Simulation summary

| Formula | Symmetry | System | Method | Remark | Result |
|---|---|---|---|---|---|
| Cs2Ni3S4 | P63/mmc | Sr on Cs's site | r²SCAN+rVV10 with HSE06 band edges | further charges may be stable | number of unpaired spins in charge state +1 0.00; number of unpaired spins in charge state 0 1 |
| orthorhombic Sc2TeSe2 | Immm, #71 | V(Se), at the defect's most favorable μ limit | r²SCAN+rVV10 with HSE06 band edges | further charges may be stable | formation energy (charge +2, Fermi level at VBM) 0.31 eV |
| C15 YbRh2 | - | (311)-oriented surface, top layer Rh, then Yb and, on the other side, top layer Yb, then 3 Rh | r2SCAN | - | γ_avg 1.85 J m-2; mean surface stress (fxx + fyy)/2 (tension positive) 2.1 N/m |
| rhombohedral PtSiBi | R-3m, #166 | - | r²SCAN+rVV10 | - | heat of formation -0.40 eV per atom |